Computed values

Formula; Symmetry; Case; Theory; Remark; Result
GeNTe(023) surface; C2/m; terminated by half a layer of Te over Ge, Ge, 2 Te and Ge, from the bulk band edges; hybrid DFT (HSE06); -; ionization potential 4.41 eV
Al2O3; -; Ga migration by the vacancy mechanism, corundum, on Al's site, paired with a vacancy of Al, charge -3; RPA+ on r²SCAN's orbitals; this method missed its lab check; migration energy Em for 3D transport 2.47 eV
triclinic ruthenium tetraphosphide(11-2) surface; -; terminated by P over P, 2 P, P, P and 3 Ru; DFT (r2SCAN); -; average surface stress (fxx + fyy)/2 (positive in tension) 0.6 N/m
YAgSn(10-10) surface; P6₃mc; terminated by AgSn over 2 Y; DFT (r2SCAN); -; work function φ 4.53 eV
MgCdSi₂As₄; I-4; Vac_Si center, crystallographic site 2d, (x, y, z) = (0, 0.5, 0.75); r²SCAN with HSE06 band edges; further charges may be stable; "charge-state transition level (3−/4−) referenced to the VBM 1.71 eV; charge-state transition level (3−/4−) under the CBM 0.18 eV"
Mo₀.₉₃₈Cr₀.₀₆₂Te₂; P6₃/mmc; statistically disordered mixed crystal; r²SCAN+rVV10; -; formation energy from the elements -0.29 eV/atom
Ba₅Fe₄S₁₁(100) surface; Pmn2₁; terminated by S over Ba and BaS; r²SCAN+rVV10; -; surface energy σ 0.62 J/m2
CoGeTe; Pbca; Co vacancy; r²SCAN with HSE06 band edges; -; "ZPL energy for electron capture by the +1 charge state 0.49 eV; Franck–Condon shift for electron capture at charge +1 0.05 eV; emission peak energy for radiative electron capture in charge state +1 0.44 eV; spectral width of the emission at T = 300 K (e⁻ capture, initial q = +1) 0.11 eV"